- tantalum (110) surface, bare before adsorption, with 3.3 × 10¹⁴ O atoms/cm² adsorbed, 0.92 nm² cell: r2SCAN+rVV10 (remark: from a provisional projection) mean O-Ta ICOHP (added O bonded to 3 Ta) -4.86 eV, mean O-Ta bond order ICOBI (added O bonded to 3 Ta) 0.60